Calculated properties

compound & system & functional & remark & energetically favored charge state with the Fermi level at the top of the valence band of amorphous In3GaZn2O8 [e] & stable charge state at the CBM of amorphous In3GaZn2O8 [e] \\
\hline
an O vacancy near the interface of amorphous HfO2 on amorphous In3GaZn2O8 & 1.2 Å into the amorphous In3GaZn2O8 from interface 1 & TASK & one site in one model; shallow levels aren't counted; the defect moves or rebonds away from this site; a lower structure may be missing & 2 & 0.00 \\
an O vacancy with added N near the interface of amorphous Al2O3 on amorphous In3GaZn2O8 & 0.4 Å into the amorphous In3GaZn2O8 from interface 1 & HISS & one site in one model; shallow levels aren't counted; the passivant doesn't stay bonded at the defect & 2 & -1 \\